Simulation summary

crystal & space group & case & functional & remark & result \\
\hline
Cu(111) (clean surface) & - & full inhibitor layer of HCOOH (bound by HCOOH → CHO2* + ½ H2), 1.48 nm² cell, 6.7 molecules per nm² & r2SCAN+rVV10 & - & work function Φ 3.89 eV \\
aluminum & Fm-3m & substitutional Y solute on the Al site at a coherent (111) twin boundary & PBEsol on rescaled r2SCAN geometries (VASP) & not checked against measurements; the reference site may not be converged & segregation energy at the site closest to the fault plane (negative = bound) -0.065 eV; segregation energy at the lowest-energy site near the fault (negative = bound) -0.095 eV \\
gaseous Ag(CNMe) & - & name: (methyl isocyanide)silver & ωB97M-V without VV10//ωB97X-D3(BJ) & not checked against measurements & mean static electronic polarizability volume α′ 16.4 Å^3 \\
InF3(01-12) & - & reaction InBr* + 2 F* → In vacancy + InF2Br(g) at a top In atom (originally bonded to 6 F), 1.17 nm² cell & ωB97M-V//r2SCAN+rVV10 & not checked against measurements & energy required for desorption of the etch product 4.49 eV \\
amorphous In-Ga-Zn oxide (In:Ga:Zn = 1:1:2) & - & Ga atom (neighbours O at 1.80, 1.82 and 1.86 Å; H at 1.68 Å; nearest metal Zn at 2.88 Å; 1.68 Å from the defect) at an O vacancy holding one H (charge +1; as H on metal; the missing O was bonded to 1 In, 1 Ga and 2 Zn; nearest metals Zn at 1.9 Å, Ga at 1.9 Å, In at 2.2 Å, Zn at 2.4 Å and In at 3.4 Å) & r2SCAN ΔSCF & not checked against measurements; a learned potential made the glass; without the cell's charged background, about 0.2 eV higher per unit of positive charge & Ga 2p core-level shift (CLS) from the mean Ga binding energy in the pristine film 0.02 eV \\
gas-phase dissociation ZnCp2 → ZnCp + Cp & - & - & B2GP-PLYP-D3(BJ)//ωB97X-D3(BJ) & not checked against measurements & bond cleavage energy at 0 K 2.56 eV \\
bixbyite indium(III) oxide & - & Co_In defect, charge 0, spin 2, on the In site with 6 O at a mean 2.18 Å, about S6 symmetry, nucleus: In with 6 O at 2.17 to 2.19 Å, 5.07 Å from the atom with the most spin, mean of 6 alike & HSE06 & - & indium-115 quadrupole coupling constant eQV_zz/h 154 MHz; EFG asymmetry (Vxx − Vyy)/Vzz 0.08; Voronoi spin population of the atom 0.000 electrons \\
gas-phase reaction Mo((CH3)3CN)2(N(CH3)2)2 → Mo((CH3)3CN)(N(CH3)2)2 + (CH3)3CN & - & - & RPBE//PBE0-D3(BJ) & not checked against measurements; a ground state's spin is unsure; a species has a lower, rearranged form & molar reaction enthalpy at 298 K 440.3 kJ mol⁻¹ \\
α-cristobalite SiO2(101) with 4.9 single silanols per nm² & - & reaction O-AlMe2* + NH3 → O-AlMe(NH2)* + CH4 (co-reactant's ligand exchange; following O-H* + AlMe3 → O-AlMe2* + CH4; the grafted Al is bonded to one O and one OH of the surface), 1.63 nm² cell & r2SCAN+rVV10 & - & ZPE(TS) − ZPE(adsorbed state) -0.08 eV; ZPE correction to the transition state energy, referenced to the separated reactants 0.01 eV; zero-point energy correction to the adsorption energy before reaction 0.09 eV \\
boron-doped wurtzite GaN (4.17% of cation sites) & - & (0001) film at +3% biaxial strain, one quasi-random Ga46B2N48 cell & LDA & the same calculation in HSE06 missed its lab check & calculated E_gap (counting any defect levels) 1.89 eV \\
the gas-phase ion-pair formation e⁻ + WF6(SMe2) → WF6⁻ + Me2S⁺ + e⁻ & - & - & ωB97M-V//ωB97X-D3(BJ) & not checked against measurements & thermochemical onset at 0 K 5.52 eV \\
CH3CH2CH2(a) → CH3CH2CH(a) + H(a) on the (110) face of CsCl-prototype RuSi terminated by both Ru and Si & - & - & r2SCAN+rVV10//rev-vdW-DF2 & the same calculation in rev-vdW-DF2 missed its lab check & energy barrier for the surface reaction from the adsorbed initial state 0.66 eV \\
gaseous TaI4⁻ & - & triplet, anion of: tantalum tetraiodide & PBE0-D3(BJ)//ωB97X-D3(BJ) & the singlet is spin-contaminated, so the true gap is probably about twice this & singlet–triplet electronic energy gap (ES − ET) 0.31 eV \\
gaseous GaHI2 & - & name: hydridodiiodogallium & r2SCAN-D4//ωB97X-D3(BJ) & not checked against measurements & adiabatic IE 9.12 eV; adiabatic electron affinity EA_ad 1.69 eV \\
an N vacancy near the interface of Si3N4 on Si(001) & - & 0.2 Å into the amorphous Si3N4 from interface 2, at a site bonded to 3 Si & r2SCAN & one site in one model; a nearby site is lower; a lower state of another sort isn't counted; the same calculation in HSE06 missed its lab check & effective U for charge state +2 -0.10 eV; effective U for charge state +1 0.62 eV; effective U for charge state 0 0.15 eV \\
gas-phase reaction Rh(iPr-amd)(CO)2 → Rh(iPr-amd)(CO) + CO & - & iPr-amd: N,N'-diisopropylacetamidinato & a collision-limit estimate on r2SCAN-D4//PBE0-D3(BJ) & not checked against measurements & maximum possible log10 k∞ at 200 °C, k∞ in s⁻¹ -8.9; maximum possible log10 k∞ at 300 °C, k∞ in s⁻¹ -4.2; maximum possible log10 k∞ at 400 °C, k∞ in s⁻¹ -0.9 \\
MgAl2O4 (amorphous) & - & reaction Al-O + H2O → Al-OH + H-O of one molecule with one Al-O bond, at one 1.84 Å bond picked for a low transition state, with the attacked Al bonded to 5 O, and the leaving O to 2 Al and 1 Mg at angles of 94° and 141° to the bond, in the product & r2SCAN+rVV10 & a learned potential made the glass; other bonds change too & net charge on the attacked Al by Bader partitioning 2.51 e; net atomic charge of the leaving O from Bader analysis -1.50 e; AIM charge on the oxygen atom from the reactant molecule -1.45 e; Bader charge on the transferred H atom 0.62 e \\
(Mg, O)-codoped rock-salt Al0.67Sc0.33N with 8.33% of the cations replaced by Mg and 8.33% of the anions by O & - & stress-free, one quasi-random Al28Sc16Mg4N44O4 cell & PBEsol & the same calculation in HSE06 missed its lab check & calculated E_gap (counting any defect levels) 1.41 eV \\
the aqueous equilibrium [Sn(OH)(H2O)3]⁺ ⇌ [Sn(OH)2(H2O)] + H2O + H⁺ & - & - & PBE0-D3(BJ)/SMD//B3LYP-D4 with 12 explicit outer waters & the same calculation in ωB97M-V/SMD missed its lab check; the method's mean absolute error on like measurements is 2.2 log units & pKa (25 °C) 4.1 \\
gas-phase reaction Hf(N(CH3)2)4 + Si(NH2)4 → Hf(NHSi(NH2)3)(N(CH3)2)3 + HN(CH3)2 & - & second reactant: a molecular model of an amino group; surface modeled: silicon nitride & ωB97X-D3(BJ) & - & length of the new hydrogen–nitrogen bond in the second reaction product 1.01 angstrom; Mayer bond order between the newly bonded H and N atoms in the second product 0.98 \\
freestanding (001)-oriented rutile TiO2 (P42/mnm) film 10 cation layers thick & - & 2×2 cell, with 4 HCl taken up on each face per 84 Å² cell & r2SCAN+rVV10 & not checked against measurements & interlayer relaxation between cation layers 1 and 2 relative to the bulk (numbered from the surface, averaged over both faces) -18.2 %; interlayer relaxation between cation layers 2 and 3 relative to the bulk (numbered from the surface, averaged over both faces) 16.9 %; interlayer relaxation between cation layers 3 and 4 relative to the bulk (numbered from the surface, averaged over both faces) -14.1 %; interlayer relaxation between cation layers 4 and 5 relative to the bulk (numbered from the surface, averaged over both faces) 13.8 %; interlayer relaxation between cation layers 5 and 6 relative to the bulk (numbered from the surface, averaged over both faces) -12.8 % \\
SiF4(ads) → SiF3(ads) + F(ads) on Ir(211) at a Si precoverage of 16.4 nm⁻² & - & 1.09 nm² cell & harmonic transition-state theory on rev-vdW-DF2 & this method missed its lab check on clean surfaces' barriers; the surface itself rearranges; the layer rearranges into a lower form than its reference; the layer is metastable & log₁₀ of the forward rate constant kf (s⁻¹) at 200 °C 1.2; log₁₀ of the forward rate constant kf (s⁻¹) at 300 °C 3.0; log₁₀ of the forward rate constant kf (s⁻¹) at 400 °C 4.2; common logarithm of the rate constant of the back reaction in s⁻¹ per site, at 300 °C and unit coverages -2.9 \\
free-standing 1T-PtSe2 monolayer with Sb at the Se site & - & - & HSE06 & a charge is only barely stable & thermodynamically stable charge state with the Fermi level at mid-gap -1 e; most positive stable charge state 1 e; stable charge state, min. -1 e \\
Cl-substituted hydroxylated α-Al2O3(0001), initially 15.3 bridging OH per nm², with 5.1 per nm² of them replaced by Cl & - & reaction OH(surface) + HCl(g) → Cl(surface) + H2O(g), 1.37 nm² cell & HSE06//r2SCAN+rVV10 & not checked against measurements; a rebuilt layer, which a real surface needn't reach & mean differential reaction energy over the range from zero to this coverage 0.24 eV; ΔEr averaged over the coverage interval starting at 0.7 nm⁻² and ending at this coverage 0.23 eV \\
O diffusion along the Σ13 (510)[001] symmetric tilt grain boundary in bcc Mo & - & - & r2SCAN & this method missed its lab check; the saddle lies below the minimum in this method, so it's no true barrier & activation energy difference relative to bulk diffusion, along the easiest direction 0.66 eV; minimum Qgb plus segregation energy, relative to lattice diffusion -1.98 eV \\
adsorbate-free Pt(111) & - & one impact of a neutral 6.8 eV Xe atom, incident at 45° from the normal, on a line that passes 1.63 Å from Pt at the top and 1.95 Å from Pt at the top, slab at 0 K, depths below the host's highest atom, negative above it & r2SCAN molecular dynamics & one trajectory, not a mean & increase in potential energy at t = 1.3 fs -0.06 eV; increase in potential energy at t = 24 fs -0.10 eV; increase in potential energy at t = 44.4 fs -0.12 eV; increase in potential energy at t = 64.8 fs -0.04 eV; increase in potential energy at t = 85.5 fs 0.36 eV; increase in potential energy at t = 107.2 fs 1.33 eV \\
F on O's site in a stack of amorphous Al2O3 between W(110) electrodes with 6.2 more O per nm² & - & 8.6 Å from the electrode's outer plane at interface 1, in the amorphous Al2O3, at a site bonded to 3 Al, 8.8×10¹³ per cm² & HSE06 & one site in one model; unstable Bader basins & number of electrons donated to the metal gate by the defect, Bader partitioning 0.47; net Bader charge of the F atom -0.93 e \\
SiMe3Cl adsorbed on AlN(0001), with NH2 on three in four of the top Al atoms and NH3 on the rest & - & coverage 1.00 per nm², intact & rev-vdW-DF2//r2SCAN+rVV10 & not checked against measurements; the slab has an unscreened polarization field & energy of adsorption, negative when adsorption is favorable -0.37 eV \\
a-InGaZnO4 at a low density of 5.53 g/cm³ & - & Zn atom (bonded to 4 O; 3.03 Å from the defect) at interstitial H (charge -1; as a hydroxyl; nearest metals Zn at 2.3 Å, Zn at 2.4 Å, Ga at 3.0 Å, In at 3.0 Å and Zn at 3.0 Å) & HSE06 on r2SCAN geometries & such values missed their lab check; a learned potential made the glass; metals trap two of the electrons, and in HSE06 such forms are almost never as stable as charge +1; includes a lasting rearrangement of the glass; the sign means little, as η is near 1 & ⁶⁷Zn quadrupole coupling constant (C_Q) -30.7 MHz \\
hydroxylated m-ZrO2(-111) with 4.5 bridging OH/nm² & - & MoO2Cl2 adsorbed on a full inhibitor layer of acetic acid (bound by AcOH + OH* → C2H3O2* + H2O; 4.5 per nm²), 1.33 nm² cell & transition-state theory on optB88-vdW//r2SCAN+rVV10 & not checked against measurements; with estimated vibrations & Arrhenius E_des for intact molecular desorption at 400 °C 1.55 eV; log10 of the molecular desorption rate constant in s⁻¹ at 250 °C 3.7; log10 of the molecular desorption rate constant in s⁻¹ at 400 °C 7.1; log10 of the molecular desorption rate constant in s⁻¹ at 550 °C 9.2 \\
silicon nitride wet-etch step in which H2O cleaves the Si-N bond of the model cluster SiF3-NH2 in aqueous solution & - & 3 further explicit waters, in pure water, associative path & PBE0-D3(BJ)/SMD//B3LYP-D4 & this method missed its lab check; in ωB97M-V/SMD it lies below a neighboring minimum, so is no barrier from that side & Gibbs free energy of the second transition state (H transfer) relative to the separated reactants at 25 °C 10.5 kJ mol⁻¹; Gibbs free energy of TS3 (2 H transfers) relative to the separated reactants at 25 °C 4.9 kJ mol⁻¹ \\
aqueous conversion of [Cd(C3H4N2)(OH)(H2O)4]⁺ (octahedral, singlet, ligand bound by 1 ring N, protonated at ring N) to [Cd(C3H4N2)(OH)(H2O)2]⁺ (tetrahedral, singlet, ligand bound by 1 ring N, protonated at ring N) & - & balanced by liquid water; ligand, in any protonation state: imidazole & LC-ωPBE-D3(BJ)/SMD//B3LYP-D4 with no outer waters & not checked against measurements & change in standard Gibbs free energy at 25 °C -8.1 kJ mol⁻¹ \\